{"formula": "Fe2Ir3RhPt3", "sg": "Cm", "xc": "PBEsol", "remark": "not the ground state", "magnetic moment [μB per atom]": 0.6}
{"formula": "double perovskite Ca2FeReO6", "xc": "vdW-DF2", "magnetic moment [μB per atom]": 0.1, "measured": "saturation moment per atom 0.24 μB (double perovskite)"}
{"formula": "CaMnOS", "sg": "Cmc21", "xc": "r²SCAN+rVV10", "remark": "not the ground state", "magnetic moment [μB per atom]": 1.2}
{"formula": "Ruddlesden-Popper Sr3Fe2O6", "xc": "MS-PBEl", "remark": "not the ground state", "magnetic moment [μB per atom]": 0.8}
{"formula": "IrBiO4", "case": "(001) film, about 7 Å thick (on the ordered crystal's own axes), with Sb for the outermost Bi", "xc": "r²SCAN", "remark": "doubtful", "magnetic moment [μB per atom]": 0.0}
{"formula": "TiCr3Te8", "sg": "R-3m", "case": "sheet, 1 layer", "xc": "LDA", "magnetic moment [μB per atom]": 0.6}
{"formula": "monoclinic FeAsO4", "xc": "HSE06", "remark": "not the ground state", "magnetic moment [μB per atom]": 0.8}
{"formula": "Rh4Co", "sg": "I4/m, #87", "case": "(110) slab, 12.5 Å film", "xc": "EV93", "magnetic moment [μB per atom]": 0.6}
{"formula": "Ti3RuZn2", "case": "(101) film, about 9 Å thick ({310} on the underlying cubic axes), with Zr for the outermost Ti", "xc": "PBEsol", "magnetic moment [μB per atom]": 0.0}
{"formula": "V6Fe7", "sg": "R-3m, #166", "xc": "r²SCAN", "remark": "doubtful", "magnetic moment [μB per atom]": 0.9}
{"formula": "KCrTe2", "sg": "R-3m", "xc": "WC", "magnetic moment [μB per atom]": 0.8}
{"formula": "FeCo4Pt", "sg": "P6/mmm, #191", "case": "(10-10) slab, 13.8 Å film", "xc": "BEEF-vdW", "magnetic moment [μB per atom]": 1.7}